Calculated properties

| crystal | symmetry | case | functional | remark | largest spin moment on one atom [μB] | experiment |
|---|---|---|---|---|---|---|
| CdMn2Br6 | P-31m | sheet, 2 layers | rVV10 | - | 4.523 | - |
| monoclinic SrAgCrTe3 | P2_1/m | - | r2SCAN meta-GGA | - | 3.387 | - |
| rhombohedral Mn2Cr3FeO8 | R-3m | - | MS0 | - | 4.349 | - |
| SrNiF4 | - | (010)-oriented film, about 7 Å thick (on the ordered crystal's own axes), with H for the outermost F | GGA-PBEsol | - | 1.417 | - |
| trigonal MgMnTeO6 | P312 | - | GGA-PBEsol | not the ground state | 2.464 | - |
| orthorhombic VAl4O7 | Cmcm | - | r2SCAN+D3(BJ)-ATM | - | 2.417 | - |
| WTi2O6 | P-31m | - | HSEsol | - | 0.743 | - |
| trigonal Cs2LiCrI6 | P-3m1 | - | N12 | - | 2.907 | - |
| FeNbF6 | Fm-3m | - | r2SCAN+rVV10 | - | 3.696 | - |
| VSe2 | Cmcm | - | HSE12s | - | 1.361 | - |
| orthorhombic CuGeO3 | Pmma | - | DFT-LDA | not the ground state; doubtful: the moment doesn't fit the electron count, so bands are partly filled on this k-mesh | 0.165 | - |
| tetragonal MnNbO4 | I-4m2 | (100) surface plane, 5.8 Å film | GGA-PBEsol | doubtful | 3.885 | - |
| MnCo3Ga2 | Cmmm | - | HSE06 hybrid DFT | - | 3.618 | - |
| monoclinic V3NiO8 | C2 | - | HSE06 hybrid DFT | doubtful | 1.734 | - |
| orthorhombic TlFeBr4 | Pnna | (001) surface plane, 10.1 Å film | HSE06 hybrid DFT | not the ground state | 4.004 | - |
| monoclinic HfVSnS6 | Cm | two-dimensional (2D) nanosheet, 2 layers | HSE06+D3(BJ) | - | 1.095 | - |
| monoclinic Li4MgCdCo2N4 | Pm | - | r2SCAN+rVV10 | not the ground state | 2.381 | - |
| orthorhombic InMnF3 | Ama2 | - | HSEsol | not the ground state | 4.312 | - |
| orthorhombic MnNiS4 | Imma | N dopant on a S site (next to 2 Mn and 1 Ni), 12.5% N | HSE06 hybrid DFT | not the ground state; doubtful: the result may have an error that comes from the set-up or the analysis | 3.061 | - |
| Cs2Sr2PAs | P4mm | Si substituting for As, 12.5% Si | LMBJ | doubtful: differences from other cells or methods may come from unequal k-meshes, smearings or other settings | 0.174 | - |
| monoclinic CsTaP2O8 | C2/m | neutral Cs monovacancy, 48-atom cell | r2SCAN meta-GGA | - | 0.074 | - |
| trigonal KCrS2 | P-3m1 | - | HSE06 hybrid DFT | - | 3.096 | KCrS2 (R-3m): ordered moment 3.04 μB (for Cr, powder neutron diffraction) |
| tetragonal Na3CoO2 | P4_2/mnm | (100) surface plane, 13.9 Å film | r2SCAN+rVV10 | - | 1.755 | - |
| trigonal Mg2Ga2S5 | P-3m1 | neutral Ga monovacancy, 36-atom cell | r2SCAN+D3(BJ) | doubtful | 1.321 | - |